formula & system & method & result \\
\hline
third intermediate in the aqueous cleavage of the Si-N bond of SiF2-NH in the ring SiF2NH(SiH2NH)3 (a cluster model of silicon nitride) by water & 3 further explicit waters, in pure water, associative path; at this point: adduct & B3LYP-D4/C-PCM & Si(central)–N(leaving) bond length 1.859 Å; Si–O distance to the incoming group 1.661 Å; angle between the newly bound group and the leaving group at the reaction center 114 degrees \\
intermediate in the aqueous cleavage of the Si-N bond of Si(OH)$_3$-NH$_2$ (a cluster model of silicon nitride) by H$_3$PO$_4$ & 6 further explicit waters, etchant at 1 mol/L, associative path; at this point: adduct & B3LYP-D4/C-PCM & Si(central)–N(leaving) bond length 1.967 Å \\
the third transition state in the aqueous cleavage of the Si-N bond of SiF3-NHSi(NH2)3 (a cluster model of silicon nitride) by HF2⁻ & 3 further explicit waters, etchant at 1 mol/L, associative path; at this point: H transfer & B3LYP-D4/C-PCM & Si(central)–N(leaving) bond length 1.932 Å; imaginary-mode frequency ν$_i$ (magnitude) 504 cm⁻¹ \\
first TS of the aqueous SiF$_3$-NHBH$_2$ + HF reaction (Si-N bond breaking, cluster model of SiBN) & 3 further explicit waters, etchant at 1 mol/L, associative path; at this point: Si-F forms and 2 H transfers & B3LYP-D4/C-PCM & Si(central)–N(leaving) bond length 1.698 Å; imaginary-mode frequency ν$_i$ (magnitude) 120 cm⁻¹; forming Si–F bond distance 2.494 Å; angle between the incoming and leaving groups at the reaction center 77 degrees \\